When Ni substituting for Al at the Σ5 (210)[001] symmetric tilt grain boundary in L12 Al3Sc (one solute atom per 1.12 nm²) is calculated with GGA-PBEsol (remark: not checked against measurements), the minimum segregation energy over all sites, relative to a substitutional site in bulk Al3Sc (negative if bound) is -0.91 eV. We ran r²SCAN on Si occupying Sc sites at the coincidence-lattice interface of Al3Sc(111) against N-terminated TiN(111) (on the most strongly compressed Sc site, 0.87 nm²/solute, 1:4 matched surface cells, rotated 0°, TiN strained by -3.4%/-3.4%) (remark: not checked against measurements; an idealized interface, with no sites tried inside the TiN) and found that its energy change on moving the solute from a substitutional site in bulk Al3Sc to the segregation site is -0.69 eV. We ran r²SCAN on the S_Sc substitutional defect at the Al3Sc(111)/Ru(0001) coincidence-lattice interface (occupying the Sc lattice site 1.9 Å from the boundary plane, 0.87 nm² of interface per impurity atom, 3:13 surface cell coincidence, in-plane misorientation 16.1°, Ru slab strained by 2.7% and 2.7%) (remark: not checked against measurements; an idealized interface, with no sites tried inside the Ru; the solute relaxes over 1 Å off that site) and found that its energy change on moving the solute from a substitutional site in bulk Al3Sc to the segregation site is -1.11 eV. When Cu substituting for Sc at the coincidence interface of Al3Sc(111) with two sheets of graphene (substituting on the most compressed Sc site, one solute atom per 0.87 nm², matched at 3:16 surface cells, rotated by 30°, graphene strained by 1.8% and 1.8%) is calculated with r²SCAN+rVV10 (remark: not checked against measurements; an idealized interface, with no sites tried inside the graphene), the energy change on moving the solute from a substitutional site in bulk Al3Sc to the segregation site is -0.51 eV. When Sc-site P at the coincidence interface of Al3Sc(111) on O-terminated α-quartz SiO2(0001) (solute coverage 1 atom per 0.87 nm², 3:4 coincidence cell, 30° rotation, SiO2 strained 1.7% and 1.7%) is calculated with RPBE (remark: not checked against measurements; an idealized interface, with no sites tried inside the SiO2; the partner has distorted; a lower structure may exist; the solute relaxes over 1 Å off that site), the minimum segregation energy over all sites, relative to a substitutional site in bulk Al3Sc (negative if bound) is -2.96 eV. When S substituting for Sc at the metastable form of the coincidence interface of Al3Sc(111) with N-terminated wurtzite AlN(000-1) (solute substitution for Sc at a distance of 1.6 Å from the interface plane, one solute per 1.16 nm², 4:13 surface-cell coincidence, 13.9° rotation, strain on AlN 3.2% and 3.2%) is calculated with r²SCAN (remark: not checked against measurements; an idealized interface, with no sites tried inside the AlN; the clean interface may be only metastable; the solute relaxes over 1 Å off that site), the energy change on moving the solute from a substitutional site in bulk Al3Sc to the segregation site is -3.64 eV. We ran RPBE on Cl substituting for Sc at the coincidence interface of Al3Sc(111) with Ti(0001) (one solute atom per 0.87 nm², matched at 1:4 surface cells, rotated by 0°, Ti strained by -1.6% and -1.6%) (remark: not checked against measurements; an idealized interface, with no sites tried inside the Ti) and found that its minimum segregation energy over all sites, relative to a substitutional site in bulk Al3Sc (negative if bound) is -2.23 eV. When Cl substituting for Al at the coincidence interface of Al3Sc(111) with Si-terminated 3C-SiC(111) (substituting on the most compressed Al site, one solute atom per 1.16 nm², matched at 4:13 surface cells, rotated by 13.9°, SiC strained by 4.1% and 4.1%) is calculated with r²SCAN (remark: not checked against measurements; an idealized interface, with no sites tried inside the SiC), the energy change on moving the solute from a substitutional site in bulk Al3Sc to the segregation site is -0.70 eV.